compound & system & functional & remark & effective coordination number of Sc & mean bond length of Sc [Å] & effective coordination number of Hf & mean bond length of Hf [Å] & effective coordination number of Zr & mean bond length of Zr [Å] \\
\hline
tetragonal (P42/nmc) Hf0.5Zr0.5O2 with Sc on 6.25% of the cation sites and compensating vacancies on 1.56% of the O sites & clamped to the polar phase's (111) plane at -2% biaxial strain, in its own lowest orientation, one quasi-random Hf15Zr15Sc2O63 cell & r²SCAN+rVV10 & the tetragonal cell is distorted, and is tetragonal only on average & 6.2 & 2.137 & 6.4 & 2.120 & 6.6 & 2.145 \\